DFT results

1. NbSi2 (P6222), Pt on Si's site: DFT (PBEsol) (remark: not checked against measurements) formation energy relative to the most stable Pt site in the extreme Nb-rich limit, where a native defect has zero formation energy 0.00 eV, formation energy relative to the most stable Pt site in the extreme Si-rich limit, where a native defect has zero formation energy 3.62 eV, defect formation energy relative to the lowest-energy Pt site, with chemical potentials halfway between their extremes 0.34 eV
2. alpha-quartz silica, pair made of a substitutional Ga impurity at the Si site and a substitutional N impurity at the O site, charge 0, spin 1, about C1 symmetry, nucleus: O with 1 Si at 1.59 Å and 1 Ga at 1.77 Å, 2.8 Å from the atom with the most spin: hybrid DFT (HSE06) isotropic part of the ¹⁷O hyperfine tensor -6.83 MHz, axial component of the ¹⁷O hyperfine tensor, (A∥ − A_iso)/2 -4.00 MHz, quadrupolar coupling constant χ of oxygen-17 -4.87 MHz, asymmetry of the EFG tensor 0.28, Voronoi spin population of the atom 0.043 electrons, s-orbital spin population in the atom's PAW sphere 0.002 electrons